Computed values

| crystal | system | method | quadrupole coupling eQVzz/h of ²⁷Al [MHz] | net spin on the atom (in its Voronoi cell) [electrons] |
|---|---|---|---|---|
| w-AlN | complex of a C atom occupying a N lattice site and an O atom occupying a N lattice site, charge +1, spin 1/2, about C1 symmetry, nucleus: Al with 3 N at 1.86 to 1.89 Å and 1 C at 2.04 Å, 2.04 Å from the atom with the most spin | PBEsol on HSE06 geometries | 9.07 | 0.074 |